First-principles data

c-Si, vacancy–Te complex (V_{Si}–Te_{Si}), charge +1, spin 1/2, about Cs symmetry, nucleus: Si with 4 Si at 2.34 to 2.38 Å, 5.94 Å from the atom with the most spin, mean of 2 alike by r2SCAN on HSE06 geometries → Voronoi spin population of the atom 0.023 electrons